the gas-phase dissociative ionization e⁻ + SnF3I → SnF2I + F⁺ + 2 e⁻
functional: ωB97M-V//ωB97X-D3(BJ)
remark: not checked against measurements
0 K thermochemical threshold energy: 21.94 eV

SiCl3OH on the Mo/Si-terminated (110) surface of tetragonal MoSi2
functional: rev-vdW-DF2
remark: this method missed its lab check on binding energies
Gibbs adsorption energy within the harmonic approximation at 200 °C and 10 Pa: -0.44 eV
Gibbs adsorption energy within the harmonic approximation at 300 °C and 10 Pa: -0.18 eV
Gibbs adsorption energy within the harmonic approximation at 400 °C and 10 Pa: 0.08 eV